Calculated properties

compound  space group  functional  softest optical mode frequency at q = 0 (negative if unstable) [1/cm]
Zr₂RuNb₂N₅  R3m  PET-OMAD-S (machine-learned potential)  92.35
Mg3CdO4  C2/m  MACE-MPA-0 (machine-learned potential)  137.6